Simulation summary

compound & symmetry & case & method & result \\
\hline
GeSi2N4 & P21/m & neutral Ge vacancy, 28-atom cell & DFT-LDA & average outward movement of the atoms coordinating the defect site 0.081 Å; maximum host-atom displacement 0.148 Å \\
cubic zirconium nitride & - & P_N center, 6.25% P-doped & DFT (PBE) & DOS near E_F (about ±0.4 eV) 0.331 states/eV per atom \\
Al2Ga2As3Sb & R3m & - & DFT (PBE) & ΔE_f -0.31 eV/atom \\
WNbSi4 & I41/amd & (001) surface, 8.0 Å film & DFT (PBEsol) & DOS near E_F (about ±0.2 eV) 0.439 states/eV per atom \\